First-principles data

PET-OMat-S (machine-learned potential) run on RuNi6Zn (P4/mmm), V_Ni[0] center (next to 8 Ni and 4 Zn), 32-atom cell, μ_i = μ_i(pure element) finished: defect formation enthalpy ΔH_f = 1.3 eV
BEEF-vdW run on PbZnS2 (P3m1), V_Pb[0] center (3-fold site), 32-atom cell, μ_i = μ_i(pure element) (remark: doubtful: it includes the strain energy of another functional's geometry) finished: defect formation enthalpy ΔH_f = 2.8 eV
rMS-RPBEl run on Au4AlP10 (R3m), V_P[0] center (site 3 of 4), 30-atom cell, μ_i = μ_i(pure element) (remark: doubtful: it includes the strain energy of another functional's geometry) finished: defect formation enthalpy ΔH_f = 1.3 eV
GAM run on ordered Sn0.6Ge0.4 (I-4m2), Sn_i[0] center, 30-atom cell, Sn-rich growth conditions (remark: doubtful: it includes the strain energy of another functional's geometry) finished: defect formation enthalpy ΔH_f = 3.0 eV
MACE-MPA-0+D3(BJ) (machine-learned potential) run on ordered Mg0.5Zn0.5Se (Cm), O_i[0] center, 24-atom cell, μ_i = μ_i(pure element) finished: defect formation enthalpy ΔH_f = -1.3 eV
r2SCAN+rVV10 run on TaCrP (P31m), V_Cr[0] center, 27-atom cell, μ_i = μ_i(pure element) (remark: doubtful: it includes the strain energy of another functional's geometry) finished: defect formation enthalpy ΔH_f = 0.7 eV
DFT-PBEsol run on Ba6PdAg5 (C2/m), Pd_Ag[0] center (next to 8 Ba), 36-atom cell, μ_i = μ_i(pure element) finished: defect formation enthalpy ΔH_f = -0.6 eV
DFT-HSE06 run on SrAl3Si (I4mm), V_Sr[0] center, 45-atom cell, μ_i = μ_i(pure element) (remark: doubtful: it includes the strain energy of another functional's geometry) finished: defect formation enthalpy ΔH_f = 2.2 eV
MACE-MPA-0 (machine-learned potential) run on BaNi4Au8 (I4/mmm), B_i[0] center, 26-atom cell, μ_i = μ_i(pure element) finished: defect formation enthalpy ΔH_f = 0.8 eV
WC run on K2PbHfSe4 (P2/m), Se_i[0] center, 32-atom cell, μ_i = μ_i(pure element) (remark: doubtful: it includes the strain energy of another functional's geometry) finished: defect formation enthalpy ΔH_f = 0.6 eV
LAK run on MgPb4Se5 (C2/m), Se_Pb[0] center (site 1 of 2), 30-atom cell, μ_i = μ_i(pure element) (remark: doubtful: it includes the strain energy of another functional's geometry) finished: defect formation enthalpy ΔH_f = 2.5 eV
MS1 run on ZrVNi (Amm2), neutral Zr vacancy (next to 5 Ni, 7 V and 4 Zr), 36-atom cell, from the pure elements (remark: doubtful: it includes the strain energy of another functional's geometry) finished: defect formation enthalpy ΔH_f = 3.3 eV
DFT-HSE06 run on Fe2Pt4Ni3 (C2/m), V_Fe[0] center, 36-atom cell, μ_i = μ_i(pure element) (remark: doubtful: it includes the strain energy of another functional's geometry) finished: defect formation enthalpy ΔH_f = 1.8 eV
DFT-PBEsol run on Fe15Pd (Pm-3m), neutral Fe vacancy (site 1 of 4), 32-atom cell, Fe-rich finished: defect formation enthalpy ΔH_f = 1.9 eV
MACE-MPA-0 (machine-learned potential) run on Ti3TaGe2Si6 (C222), V_Si[0] center (14-fold site), 24-atom cell, μ_i = μ_i(pure element) finished: defect formation enthalpy ΔH_f = 1.8 eV
DFT-HSE06 run on MgCd2S2Te (P3m1), neutral Te vacancy, 24-atom cell, from the pure elements (remark: doubtful: it includes the strain energy of another functional's geometry) finished: defect formation enthalpy ΔH_f = 2.1 eV